HSE12s+SOC predicts that I2Br (C2, #5) (+3% strain along the [010] axis, no transverse cell relaxation) has a theoretical lowest direct band-gap energy E_dir of 2.175 eV.
DD-PBE0 gives HfTi3Si2C6 (P3m1, #156) (-0.75% isotropic strain within the (0001) plane) a theoretical lowest direct band-gap energy E_dir of 1.164 eV.
r2SCAN gives La3AgO6 (P2/m, #10) a theoretical lowest direct band-gap energy E_dir of 1.527 eV.
HISS gives MgHg3ZnTe5 (R3m) (at 3 GPa) a theoretical lowest direct band-gap energy E_dir of 1.097 eV.
HSE06 predicts that Rb5AuO2Te (P4/mmm) (on the lattice of K5AuO2Te) has a theoretical lowest direct band-gap energy E_dir of 2.426 eV.
HISS gives YZnPO (R-3m, #166) (+2.25% shear, axes [1-100] and [11-20]) a theoretical lowest direct band-gap energy E_dir of 2.283 eV, a strain energy E_s of 1.728 meV/atom and a stress in shear of 1.504 GPa.
PBEsol+D3(BJ) predicts that BeCu2Cl4 (I-42m) (at 16 GPa) has a theoretical lowest direct band-gap energy E_dir of 2.837 eV.
GW (G₀W₀@HSE06) predicts that AgIn2AsS2 (I-4m2, #119) (P = 1 GPa) has a theoretical lowest direct band-gap energy E_dir of 0.966 eV.